DFT results

- reaction MoCl* → Mo* + Cl* on Mo(321) precovered with 7.2 Cl per nm², 1.11 nm² cell: r2SCAN+rVV10//rev-vdW-DF2 (remark: the same calculation in rev-vdW-DF2 missed its lab check on clean surfaces' barriers; the barrier may be far too high, as the path may not begin at the reactant's lowest pose; the saddle has no imaginary mode on a rigid slab; the layer rearranges into a higher form than its reference, and a lower one may exist) ΔΔE_TS (covered − clean, each vs. gas phase) 2.55 eV
- reaction RuCp2* → Ru(cyclo[CCHCHCHCH])(Cp)* + H* on Ru(0001) precovered with 1.3 (Cp) per nm², 1.59 nm² cell: rev-vdW-DF2 (remark: this method missed its lab check on clean surfaces' barriers; it binds differently on the clean surface) ΔΔE_TS (covered − clean, each vs. gas phase) 0.26 eV
- elementary step HCOOH* → HCOO* + H* on Rh(111) precovered with 1.9 cyclopentadienyl groups per nm², 1.57 nm² cell: optB88-vdW//rev-vdW-DF2 (remark: the same calculation in rev-vdW-DF2 missed its lab check on clean surfaces' barriers; the clean surface's cell may differ in width) ΔΔE_TS (covered − clean, each vs. gas phase) -0.14 eV